{"compound": "gaseous GeH3(hmds)", "system": "name: (bis(trimethylsilyl)amino)germane", "method": "ωB97M-V//ωB97X-D3(BJ)", "N 2p share of the orbital emptied by vertical ionization [%]": 63, "C 2p share of the orbital emptied by vertical ionization [%]": 22, "H 1s share of the orbital emptied by vertical ionization [%]": 9, "root-mean-square radius of the orbital emptied by vertical ionization [Å]": 2.0}
{"compound": "gaseous Ti(NEt2)4", "system": "name: tetrakis(diethylamido)titanium", "method": "ωB97M-V//ωB97X-D3(BJ)", "N 2p share of the orbital emptied by vertical ionization [%]": 73, "H 1s share of the orbital emptied by vertical ionization [%]": 12, "C 2p share of the orbital emptied by vertical ionization [%]": 7, "Ti 3d share of the orbital emptied by vertical ionization [%]": 6, "root-mean-square radius of the orbital emptied by vertical ionization [Å]": 2.0}
{"compound": "gaseous La(NH2)(OiPr)2", "system": "name: amidodiisopropoxolanthanum", "method": "ωB97M-V//ωB97X-D3(BJ)", "N 2p share of the orbital emptied by vertical ionization [%]": 87, "La 5d share of the orbital emptied by vertical ionization [%]": 7, "root-mean-square radius of the orbital emptied by vertical ionization [Å]": 1.4}